Task: estimate the r2SCAN result for an O atom (bonded to 2 In and 2 Zn; 2.58 Å from the defect) at an O vacancy holding two H (charge 0; as two H on metals; the missing O was bonded to 2 In, 1 Ga and 1 Zn; nearest metals Ga at 1.7 Å, Zn at 2.1 Å, In at 2.5 Å, In at 2.8 Å and Ga at 2.9 Å) in low-density a-InGaZnO4 (ρ = 5.53 g/cm³) (remark: such values missed their lab check; a learned potential made the glass).
Answer: electric quadrupole coupling constant C_Q of the O-17 nucleus -1.83 MHz and asymmetry ηQ of the quadrupole coupling tensor 0.66